## ZnInAlSe4 (No. 82)
r2SCAN+rVV10 results
ΔEf: -0.9 eV atom⁻¹

## Y2Ni3CuSi4 (P-4m2)
r2SCAN meta-GGA results
V/N: 15 Å³/atom